Calculated properties

galena (PbS), (001) facet, 15.0 Å thick layer by DFT-PBEsol => electron affinity 3.63 eV; vs experiment: PbS (Fm-3m): electron affinity 4.6 eV (300 K)
MoSi8W3 in Cmmm, No. 65, neutral W vacancy (site 1 of 2), 36-atom supercell by DFT (r2SCAN) => density of states within about 0.4 eV of the Fermi level 0.106 states/eV per atom
WRuO4 in P-421m, (001) surface, 11.3 Å film by DFT-PBE => electron affinity 4.98 eV
ZrTiSi2 in Pmn21 by DFT-PBEsol => lattice constant a 3.700 Å, lattice constant b 6.696 Å, lattice constant c 5.138 Å, density 5.095 g/cm³, mean distance to the nearest neighbour 2.524 Å, shortest distance between two atoms 2.426 Å
Co2FeNi3 in P4mm, No. 99 by MACE-MPA-0 (machine-learned potential) => volume 11.1 Å³ per atom
Cs2I6PbSn in Pmn2_1, No. 31 by DFT (r2SCAN) (remark: doubtful: it includes the strain energy of another functional's geometry) => formation energy -1.28 eV per atom
monoclinic ClKO3, (010) facet, 11.2 Å thick layer by PET-MAD-S 1.6 (machine-learned potential) => surface energy 0.23 J/m²
BiS2Sb3Te4 in Cm, No. 8 by DFT (LDA) => theoretical widest gap near the Fermi level 0.391 eV, theoretical gap between filled and empty levels 0.391 eV
AlBN2 in Pmn2_1, No. 31, (010) facet, 20.2 Å thick layer by DFT-PBEsol => ionization energy 4.69 eV
VNiSi in F-43m, (110) surface, 3.8 Å film by AM05 (remark: doubtful: it includes the strain energy of another functional's geometry) => surface energy 2.37 J/m²
Ag2BrCl2Li in P3m1, No. 156, (11-20) facet, 5.8 Å thick layer by DFT-PBEsol => mean distance to the nearest neighbour 2.457 Å, distance between the film's outermost nuclei 5.567 Å, shortest distance between two atoms 2.331 Å
CoCu2 in I4/mmm, No. 139 by DFT (r2SCAN) => magnetic moment 0.58 μB per atom